Computed values

r2SCAN run on orthorhombic YCoGe₂ [Immm, #71] finished: mean imaginary part of the interband dielectric function from 800 to 2500 nm = 28
r2SCAN run on tetragonal VMo₄Cr [P4/mmm, #123] finished: imaginary part of the dielectric constant due to interband transitions at 0.5 eV = 25, imaginary part of the dielectric constant due to interband transitions at 0.75 eV = 27, imaginary part of the dielectric constant due to interband transitions at 1 eV = 38, imaginary part of the dielectric constant due to interband transitions at 1.25 eV = 42, imaginary part of the dielectric constant due to interband transitions at 1.5 eV = 36, imaginary part of the dielectric constant due to interband transitions at 2 eV = 33
HSE06 run on La3ScS6 [R-3] finished: theoretical bandgap energy = 3.50 eV
r2SCAN run on orthorhombic Eu₂Si [Pnma, #62] finished: imaginary part of the dielectric constant due to interband transitions at 0.5 eV = 38, imaginary part of the dielectric constant due to interband transitions at 0.75 eV = 22, imaginary part of the dielectric constant due to interband transitions at 1 eV = 14, imaginary part of the dielectric constant due to interband transitions at 1.25 eV = 8.9, imaginary part of the dielectric constant due to interband transitions at 1.5 eV = 11, imaginary part of the dielectric constant due to interband transitions at 2 eV = 16
r2SCAN run on monoclinic TaPd₆Cu₃ [P2₁/m, #11] finished: DOS(EF) = 0.39 per eV per atom
r2SCAN shifted to the HSE06 gap+SOC run on orthorhombic Sr₂Pb [Pnma, #62] finished: long-wavelength limit of the optical refractive index n∞ = 4.53, ion-clamped dielectric constant = 20.5, real refractive index (589 nm) = 2.91, optical anisotropy Δn in the long-wavelength limit = 0.715, birefringence Δn at 589 nm = 0.168, absorption threshold for vertical transitions at α = 1 μm⁻¹ = 0.49 eV
r2SCAN run on tetragonal Sc₅Ru₄Pt [P4/mmm, #123] (remark: metallic, and in good metals electrons carry most of the heat) finished: B/G ratio = 2.53, P-wave velocity VP = 5.30 km/s, transverse acoustic velocity = 2.70 km/s, mean sound velocity vm = 3.02 km/s, ΘD = 353 K, amorphous limit of the lattice thermal conductivity = 0.92 W/mK
r2SCAN run on tetragonal BaRu₄Sn₆ [I4̄2m, #121] finished: theoretical bandgap energy = 0.00 eV
r2SCAN run on Pd5AgAs2 [Immm] finished: enthalpy of formation = -0.27 eV per atom
r2SCAN run on orthorhombic Sc₃Zn₂Sn [Cmmm, #65] finished: width of the hyperbolic region = 0.00 eV, mean imaginary part of the interband dielectric function from 800 to 2500 nm = 26
r2SCAN+rVV10 run on monoclinic NaLiTlCl₃ [P2₁/m, #11] finished: electric field gradient Vzz at Na = -0.148 ×10²¹ V/m², Na-site field-gradient asymmetry parameter = 0.73, magnitude of the Na quadrupole coupling constant = 0.373 MHz, highest zero-field quadrupole resonance frequency of the Na nuclei = 0.202 MHz, electric field gradient Vzz at Li = 0.05 ×10²¹ V/m², Li-site field-gradient asymmetry parameter = 0.08
HSE06 run on monoclinic CsYMgSe₃ [P2₁/m, #11] finished: theoretical smallest direct gap = 3.20 eV, theoretical Eg (with SOC) = 3.11 eV
r2SCAN run on ZrCuAu2 [Pmmn] finished: elastic constant C11 = 239 GPa, elastic constant C12 = 98.0 GPa, elastic constant C13 = 123 GPa, elastic constant C22 = 194 GPa, elastic constant C23 = 146 GPa, elastic constant C33 = 230 GPa
r2SCAN+rVV10 run on tetragonal SrMgBi₂ [P4/nmm, #129] finished: magnitude of the Mg quadrupole coupling constant = 0.329 MHz, highest zero-field quadrupole resonance frequency of the Mg nuclei = 0.099 MHz
r2SCAN run on orthorhombic Sr₂IrAuAl₄ [Amm2, #38] finished: L* value = 75, a* = 7, CIELAB b* = 9, CIELAB chroma C* = 11
r2SCAN run on Dy12Mn5C15 [P-62m] finished: DOS(EF) = 0.32 per eV per atom